First-principles data

r2SCAN ΔSCF on r2SCAN+rVV10 geometries run on silanol-terminated SiO2 (α-cristobalite, (101) face) with 4.9 single ≡Si–OH sites per nm², N atom (in ClH2NOV; bonded to 2 H and V; donating an H bond to O) of the adsorbed product of the step O-VOCl2* + NH3 → O-VOCl(NH2)* + HCl (earlier: VOCl3 binds at O-H and loses Cl as HCl), 0.61 nm⁻² coverage (remark: not checked against measurements; the product may have lower forms) finished: core-level N 1s binding-energy shift (relative to N bonded to 3 H in gaseous NH3) = -1.35 eV, initial-state part of the N 1s shift (relative to N bonded to 3 H in gaseous NH3) = 1.47 eV, final-state (screening) part of the N 1s shift (relative to N bonded to 3 H in gaseous NH3) = -2.82 eV
HSE06 ΔSCF run on Al2O3-on-GaN heterostructure with (0001) substrate orientation, N atom (bonded to 3 Ga at 1.85 Å; 2.1 Å from the defect's centre; 3.5 Å into the GaN from the interface at the N face (000-1) of GaN) at a Ga vacancy (charge -2; spin moment 1 μB; 4.2 Å into the GaN from the interface at the N face (000-1) of GaN) in a stack (remark: atoms' shifts narrowly missed their lab check; one small model of the interface; the glass has partly ordered; the mean of any spin-split line) finished: core-level N 1s binding-energy shift (relative to the same atom without the defect) = -2.20 eV